W3MoS8 [P-6m2], +1% uniaxial strain along [1-100], other dimensions held; PBE+D3(BJ) (remark: without LO-TO splitting); maximum zone-center phonon frequency (no LO-TO splitting) 465 cm^-1
La2TiAlS6 [#123]; MACE-MPA-0 (machine-learned potential); wavenumber of the lowest-lying optical phonon at the Brillouin zone centre (negative if imaginary) -72.01 cm^-1
ordered Sn0.375Si0.625 [#160], ε_biax = -2% in the (0001) plane; DFT (PBE); lattice strain perpendicular to the (0001) planes 0.891 %
La4Hf3O12 [#148], fixed La4Ti3O12 cell; TPSS; electron band mass 1.26 m_0